1. elementary step Mo(acac)3* → Mo(CH<sub>3</sub>C(O)CC(CH<sub>3</sub>)O)(acac)2* + H* on Mo(110) with 9.1 O nm⁻² preadsorbed, 1.75 nm² cell, acac: acetylacetonate: harmonic transition-state theory on rev-vdW-DF2 (remark: this method missed its lab check on clean surfaces' barriers; the barrier may be too high, as the path starts above the reactants' lowest state; may be too fast, as any rise to the separated fragments isn't counted) log10 of the forward rate constant in s⁻¹ (200 °C) 4.3, log10 of the forward rate constant in s⁻¹ (300 °C) 5.9, log10 of the forward rate constant in s⁻¹ (400 °C) 7.0, log10 of the reaction probability per collision from the gas (300 °C, if the layer doesn't block it) 0.0
2. reaction AlH(EtCp)* → AlH* + (EtCp)* on Al/Ru-terminated RuAl(110): harmonic transition-state theory on optB88-vdW//rev-vdW-DF2 (remark: the same calculation in rev-vdW-DF2 missed its lab check on barriers; an adsorbate's ring lies on the surface, and has nearly left its metal) log10 of the forward rate constant in s⁻¹ (200 °C) 8.1, log10 of the forward rate constant in s⁻¹ (300 °C) 9.2, log10 of the forward rate constant in s⁻¹ (400 °C) 9.9
3. Si<sub>3</sub>H<sub>8</sub>* → SiH<sub>3</sub>SiHSiH<sub>3</sub>* + H* on NiSi(111) (Ni/Si-terminated) with 1.9 nm⁻² of preadsorbed acetylacetonate, 1.54 nm² cell, acac: acetylacetonate: harmonic transition-state theory on r²SCAN+rVV10//rev-vdW-DF2 (remark: the same calculation in rev-vdW-DF2 missed its lab check on clean surfaces' barriers; an adsorbed state may be short-lived) log10 of the forward rate constant in s⁻¹ (200 °C) 13.0, log10 of the forward rate constant in s⁻¹ (300 °C) 13.1, log10 of the forward rate constant in s⁻¹ (400 °C) 13.0
4. reaction TiCpCl3* → TiCpCl2* + Cl* on Si-terminated C54-TiSi2(111) precovered with 17.6 Ti per nm², 1.36 nm² surface supercell: harmonic transition-state theory on optB88-vdW//rev-vdW-DF2 (remark: the same calculation in rev-vdW-DF2 missed its lab check on clean surfaces' barriers; the program warned about an electronic state; an adsorbed state may be short-lived; it may split as it lands; may be too fast, as any rise to the separated fragments isn't counted) log10 of the forward rate constant in s⁻¹ (200 °C) 11.6, log10 of the forward rate constant in s⁻¹ (300 °C) 11.8, log10 of the forward rate constant in s⁻¹ (400 °C) 11.9